Within r2SCAN, Hf₃CN₂ [Cmmm, No. 65] is found to have a density of states within about 0.4 eV of the Fermi energy of 0.231 states/eV per atom and a ΔE relative to the I4/mmm configuration of 0.394 meV/atom.
Sn₄GeSi₇ [Cm, No. 8] (-1% uniaxial strain along [010]) was studied in PBEsol, where its density of states within about 0.4 eV of the Fermi energy equals 0.169 states/eV per atom, its strain-induced change in total energy equals 0.545 meV/atom and its uniaxial stress (+ tensile, − compressive) equals -0.638 GPa.
Within vdW-DF2, WNb₃Se₇Te [P3m1, No. 156] (-1.5% biaxial strain in the (0001) plane) (remark: doubtful) is found to have a density of states within about 0.4 eV of the Fermi energy of 0.602 states/eV per atom.
Within PBE, TiTaC2 [P2/m] (-0.75% uniaxial strain along [001]) is found to have a density of states within about 0.4 eV of the Fermi energy of 0.292 states/eV per atom.
ordered W₀.₇₅Mo₀.₂₅Ge₀.₂₅Si₁.₇₅ [Amm2, No. 38] (+3% biaxial strain in the (010) plane, other dimensions held) was studied in PBE, where its density of states within about 0.4 eV of the Fermi energy equals 0.200 states/eV per atom, its strain-induced change in total energy equals 37.92 meV/atom and its average in-plane normal stress (+ tensile, − compressive) equals 13.54 GPa.
ordered ReSe₀.₅Te₁.₅ [Imm2, No. 44] was studied in r²SCAN+rVV10, where its density of states within about 0.4 eV of the Fermi energy equals 0.506 states/eV per atom.
Within PBE, WCoSi [Amm2, No. 38] is found to have a density of states within about 0.4 eV of the Fermi energy of 0.599 states/eV per atom.
TaZr2NbO8 [P-4m2] (at 7.5 GPa) was studied in PBE (remark: doubtful), where its density of states within about 0.4 eV of the Fermi energy equals 0.522 states/eV per atom.